First-principles data

Within rev-vdW-DF2, SiH4 adsorbed on Si-terminated tetragonal WSi2(112) precovered with 6.4 Br per nm² (1.24 nm² cell) (remark: the surface itself rearranges; the layer has a lower arrangement that the search missed) is found to have a Si-H bond length within the adsorbate of 1.49 Å.